First-principles data

At the DFT (r2SCAN) level, a copper-on-indium substitution (CuIn) (4-fold site) in Pt3In7 [Im-3m, cubic] (1 of 28 replaced) (remark: doubtful) shows a substitution energy of 1.4 eV.

According to SevenNet-0 (machine-learned potential), Ti4MnCo5 [P4/mmm, tetragonal] has a bulk modulus B of 132 GPa.

At the DFT (LDA) level, an atomically thin sheet of PbBi2Po4 [R-3m, rhombohedral] (1L) shows an electron affinity of 4.3 eV.

At the hybrid DFT (HSE06) level, LuInSe2 [Cm, monoclinic] shows a cell length a of 7.020 angstrom, a b-axis length of 4.054 angstrom, a c-axis lattice parameter of 8.205 angstrom, a density ρ of 6.645 g/cm^3, a mean NN distance of 2.936 angstrom and a mean separation ⟨d⟩ between selenium and its 3 closest neighbors of 2.827 angstrom.

According to hybrid DFT (HSE06), the (100) surface plane of ZnTe (zinc telluride) [P4_2/mnm, tetragonal] (d_slab = 14.8 Å) has a VBM depth below vacuum of 5.8 eV. Measurements on ZnTe (phase not stated) find an ionisation energy of 5.76 eV (photothreshold).

According to r²SCAN+SOC, the (010) surface plane of LaY5As6 [C2/m, monoclinic] (d_slab = 12.3 Å) has a vacuum work function of 3.9 eV.

At the hybrid DFT (HSE06) level, the (001) surface plane of Nb2Te [C2/m, monoclinic] (d_slab = 9.5 Å) (remark: doubtful: it includes the strain energy of another functional's geometry) shows a specific surface energy of 0.4 J/m2.

According to hybrid DFT (HSE06), an iodine-on-bromine substitution (IBr) in a sheet of C3NH5Br (16.7% I doping) (remark: doubtful: the cell isn't fully relaxed) has a calculated max. energy gap near E_F of 4.546 eV and a calculated energy of the lowest unoccupied state relative to the highest occupied state of 4.546 eV.

At the DFT-PBEsol level, the (010) surface plane of Zr2TiGeO8 [Cmmm, orthorhombic] (d_slab = 10.0 Å) shows a specific surface energy of 1.0 J/m2.

According to SevenNet-0 (machine-learned potential), the (110) surface plane of YTaO4 (yttrium tantalate) [I4_1md, tetragonal] (d_slab = 12.2 Å) has a specific surface energy of 0.8 J/m2.

At the DFT-PBEsol level, a (010)-oriented film of SrYAuSe3 (~8 Å thick, indexed on the ordered crystal's axes, outermost Se replaced by Te) shows an electron affinity of 4.1 eV.

According to DFT-PBEsol, a (0001) film of TaRh3 (about 11 Å thick) has a vacuum work function of 5.0 eV.

According to LAK, the (100) surface of HfSn2GeO8 [Cmmm] (9.9 Å film) has a VBM depth below vacuum of 7.3 eV.

At the r²SCAN+SOC level, a copper-on-ruthenium substitution (CuRu) in Mo3Ru [Pm-3n, cubic] (1 of 8 replaced) shows a N(E) within ~0.4 eV of E_F of 0.988 states/eV per atom.

According to BEEF-vdW, a neutral Ge-on-Cu antisite (4-fold site) in Y2Cu3GaGe4 [P-4m2] (30-atom cell) has a N(E) within ~0.4 eV of E_F of 0.336 states/eV per atom.

At the PBEsol+U level, CdZn2STe2 [Imm2, orthorhombic] shows a CBM effective mass of 0.09 m_e.

At the DFT-PBEsol level, Fe substituting for Mo in TiWMo2Si8 [P4/mmm] (1 in 8) shows a N(E) within ~0.4 eV of E_F of 0.254 states/eV per atom.

According to DFT (r2SCAN), Ga3Al2As5 [I-4m2] has a cell length a of 4.012 angstrom and a c-axis lattice parameter of 28.35 angstrom.

At the hybrid DFT (HSE06) level, the (100) surface plane of W3CrB4 [Imm2, orthorhombic] (d_slab = 7.7 Å) shows a N(E) within ~0.2 eV of E_F of 0.446 states/eV per atom.

According to r²SCAN+D3(BJ), a neutral indium interstitial (In_{i}) in La4InTe3 [I4/mmm, tetragonal] (32-atom simulation cell) has a N(E) within ~0.4 eV of E_F of 0.485 states/eV per atom.

At the SevenNet-0 (machine-learned potential) level, Hf substituting for Al (site 2 of 2) in D022 VAl3 [I4/mmm] (1 in 27) shows a substitution energy of 0.5 eV.

At the DFT-PBEsol level, HfTiZnGa [I-4m2, tetragonal] shows a lowest optical phonon frequency at Γ (imaginary shown as negative) of 155.5 cm⁻¹.

At the SOGGA level, Hf3MnPd2 [P4mm, tetragonal] shows a N(E) within ~0.4 eV of E_F of 0.692 states/eV per atom, an electron spin polarization in an energy window around E_F of -5.44 % and a maximum site-projected spin moment of 3.328 μ_B.

At the hybrid DFT (HSE06) level, a cadmium-on-titanium substitution (CdTi) in tetragonal lead titanate (1 of 8 replaced) (remark: doubtful: it includes the strain energy of another functional's geometry) shows a substitution energy of 10.1 eV.